Holes in triclinic C10H26O6P2Sn [P-1] was studied in HSE06 + spin-orbit coupling (remark: The holes are so heavy that they may hop rather than move in bands, which the calculation assumes), where its thermopower S with 1e+18 carriers/cm³ at 300 K equals 673 μV/K, its thermopower S with 1e+19 carriers/cm³ at 300 K equals 475 μV/K, its thermopower S with 1e+20 carriers/cm³ at 300 K equals 278 μV/K and its thermopower S with 1e+21 carriers/cm³ at 300 K equals 100 μV/K.

Electron carriers in cubic AuBa2O6Y [Fm-3m] was studied in HSE06 + spin-orbit coupling, where its thermopower S with 1e+18 carriers/cm³ at 300 K equals -648 μV/K, its thermopower S with 1e+19 carriers/cm³ at 300 K equals -450 μV/K, its thermopower S with 1e+20 carriers/cm³ at 300 K equals -252 μV/K and its thermopower S with 1e+21 carriers/cm³ at 300 K equals -85 μV/K.

Within HSE06 + spin-orbit coupling, holes in orthorhombic HfP2 [Pnma] is found to have a thermopower S with 1e+18 carriers/cm³ at 900 K of 0 μV/K, a thermopower S with 1e+19 carriers/cm³ at 900 K of 1 μV/K, a thermopower S with 1e+20 carriers/cm³ at 900 K of 3 μV/K and a thermopower S with 1e+21 carriers/cm³ at 900 K of 19 μV/K.

Within r2SCAN meta-GGA, tetragonal Cu3DyO8Pb2Sr2 [P4/mmm] (remark: 4f levels left out) is found to have an energy above the convex hull of 13 meV/atom, a calculated density of 7.80 g/cc, a M_tot (excl. 4f) of 0.00 μB per formula unit and a formation energy with SOC of -1.904 eV/atom.

triclinic BaGa2GeSe6 [P1] (300 K) was studied in r²SCAN+rVV10, where its frequency ω at which the normalized cumulative κL reaches 50% equals 28 cm-1 and its frequency ω at which the normalized cumulative κL reaches 90% equals 106 cm-1.

Within r2SCAN meta-GGA, Nd3Ni6Ga2 [Im-3m] (remark: has imaginary modes; without LO-TO splitting) is found to have a maximum zone-center phonon frequency (no LO-TO splitting) of 236 cm-1.

Holes in LiY(BH4)4 [P-42m] was studied in HSE06 + spin-orbit coupling, where its thermopower S with 1e+18 carriers/cm³ at 300 K equals 665 μV/K, its thermopower S with 1e+19 carriers/cm³ at 300 K equals 467 μV/K, its thermopower S with 1e+20 carriers/cm³ at 300 K equals 274 μV/K and its thermopower S with 1e+21 carriers/cm³ at 300 K equals 109 μV/K.

BaZnO2 [Cmcm] was studied in r2SCAN meta-GGA, where its wavenumber of the most intense infrared band equals 285 cm-1, its intensity of the strongest infrared line equals 589 km/mol, its IR intensity summed over all modes equals 2391 km/mol and its highest polar LO phonon frequency equals 661 cm-1.

Within r²SCAN+rVV10, orthorhombic Bi3S6Si [Cmc2_1] is found to have a density of states at the Fermi level with spin-orbit coupling of 0.30 per eV per atom.

tetragonal DyNiSb2 [P4/nmm] was studied in r2SCAN meta-GGA (remark: has imaginary modes), where its largest imaginary phonon frequency equals -42 cm-1 and its phonon cut-off frequency ν_max equals 210 cm-1.

Within r²SCAN and r²SCAN+rVV10, trigonal AsGaGeSe [P3m1] (remark: signs depend on the cell's orientation) is found to have a lattice contribution to the linear electro-optic coefficient r33 of -0.45 pm/V, a lattice contribution to the linear electro-optic coefficient r51 of -0.28 pm/V, a lattice contribution to the linear electro-optic coefficient r13 of -0.07 pm/V and a lattice contribution to the linear electro-optic coefficient r22 of 0.18 pm/V.

C1b MnRhSb was studied in DFT (PBEsol), where its electron-phonon coupling strength in the minority spin channel equals 0.20 and its electron–phonon transport coupling constant λtr for minority-spin carriers equals 0.20.